Computed values

- CdTe (F-43m), interstitial Na at the Cd core of the 30° Shockley partial, Burgers vector 1/6⟨112⟩, line along ⟨110⟩, glide plane (111), core structure: glide set, unreconstructed, one defect per 18.5 Å of line: r2SCAN distance between sodium and its closest atom in the bulk, charge +1 3.07 Å, Löwdin partial charge of Na in the bulk for the +1 charge state 0.57 e